First-principles data

Formula; Symmetry; Functional; Mean atomic volume [A^3/atom]
NaAlTe2; I-42d, tetragonal; r²SCAN+rVV10; 33.0